Computed values

Compound  System  Theory  Remark  Si 2p3/2 core-level binding energy (CLBE, from the surface's pre-adsorption vacuum level, aligned to one measured peak) [eV]  ΔEB(Si 2p3/2) relative to the substrate line [eV]
clean (0001) surface of β-Si3N4  surface Si atom (bonded to 3 N, and to C of the adsorbate; 0.2 Å below the adsorbate-free surface's top heavy atom; one of 3 alike) beside reacted SiMe4 (split into C4H9Si (on Si) and 3 × H (on N)), areal coverage of 0.67 per square nanometer  PBEsol ΔSCF on r²SCAN+rVV10 geometries  its lab check passed, but had no case like this; the surface is metastable, as it has a lower form; other products may be lower  106.98  0.26